First-principles data

At the r2SCAN+rVV10 level, a bilayer of α-In2Se3-type Al2Se3 (fourfold side down) in AbBcA BaAcB stacking (stacking order: bottom → top, anions: uppercase) (remark: not checked against measurements; rough, as the gap is nearly or fully closed) shows a Δφ (electrostatic potential in vacuum, above minus below) of -3820.0 mV and an interlayer electron transfer (bottom to top) of -1.81 ×10¹² cm⁻².
At the r2SCAN with a full core hole level, an O atom (neighbours Zn at 1.95 Å (which has 4 O), Zn at 1.98 Å (4 O), In at 2.13 Å (5 O), Zn at 2.21 Å (4 O); 2.35 Å from the defect) at an O vacancy (charge +2; the missing O was bonded to 2 In and 2 Zn; nearest metals In at 2.2 Å, Zn at 2.5 Å, Zn at 2.5 Å, Zn at 2.9 Å and Zn at 3.2 Å) in a-InGaZnO (In:Ga:Zn = 5:1:6) (broadening = 1 eV, energy calibrated to expt. ZnO peak) (remark: such values missed their lab check; a learned potential made the glass; includes a lasting rearrangement of the glass) shows an oxygen K-edge XAS onset (0.25 Mb cross-section threshold) of 531.77 eV, an O K-edge XAS intensity-weighted average energy (IWAE, 528–548 eV) of 538.15 eV, a location of the 1st of 2 maxima in the O K-edge absorption cross-section of 534.5 eV and an energy of the 2nd of 2 maxima in the oxygen K-edge X-ray absorption spectrum of 547.2 eV.